- siderite (iron carbonate): r2SCAN+rVV10 heat of formation -1.48 eV per atom; vs experiment: formation enthalpy -740.57 kJ/mol (siderite, 298 K)
- tetragonal bismuth oxychloride [P4/nmm]: DFT-r2SCAN unit-cell parameter a 3.894 Å, cell parameter along the c axis 7.581 Å; vs experiment: a = 3.883, c = 7.347 Å (tetragonal)
- rock salt potassium hydride: PBE0 calculated smallest valence-to-conduction band separation at the same k-point 5.21 eV
- hexagonal chromium monohydride: PBE+D3 heat of formation -0.08 eV per atom; vs experiment: formation enthalpy -6 kJ/mol, or -0.031 eV/atom (298 to 423 K)